Computed values

HfLi2O4V (P4/mmm), Ag-on-Li substitution (Ag_Li), 25% Ag | PBEsol | N(E) within ~0.4 eV of EF 0.254 states/eV per atom | spin polarisation in the vicinity of the Fermi level 55.28 % | total magnetic moment per cell 4.357 Bohr magnetons | maximum local spin moment 1.929 Bohr magnetons
Al4Ni3Pt (P4/mmm), neutral Pt-on-Al antisite (Pt_Al) (13-fold site), 32-atom cell | PBEsol | N(E) within ~0.4 eV of EF 0.450 states/eV per atom
Al3Ru2 (I4/mmm) | r2SCAN+D3(BJ) | N(E) within ~0.4 eV of EF 0.275 states/eV per atom
pyrite CoS2, Cl-on-S substitution (Cl_S), 1 in 16 | rSCAN | N(E) within ~0.4 eV of EF 0.323 states/eV per atom | spin polarisation in the vicinity of the Fermi level 82.90 % | total magnetic moment per cell 6.982 Bohr magnetons | maximum local spin moment 1.012 Bohr magnetons
Sb3Se8 (R-3) | revPBE | N(E) within ~0.4 eV of EF 0.365 states/eV per atom
In3NPSb (P3m1), neutral P vacancy (V_P), 24-atom cell | PBEsol | N(E) within ~0.4 eV of EF 0.284 states/eV per atom
CaGe2Pd2 (I4/mmm), Pb-on-Ge substitution (Pb_Ge), 1 in 10 | optB88-vdW | N(E) within ~0.4 eV of EF 0.464 states/eV per atom
C3GeSi3Sn (Pmm2) | LDA | N(E) within ~0.4 eV of EF 0.096 states/eV per atom